Simulation summary

revTPSS gives CsCl-type CoBe a formation enthalpy of -0.3 eV atom⁻¹. r²SCAN gives fcc Ge (ISPIN = 1) a formation enthalpy of 0.6 eV atom⁻¹. r²SCAN predicts that ZrCuSn (Pnma) has a formation enthalpy of -0.4 eV atom⁻¹. r²SCAN predicts that Y$_{2}$NiRu$_{3}$ (R$\bar{3}$m) has a formation enthalpy of -0.3 eV atom⁻¹.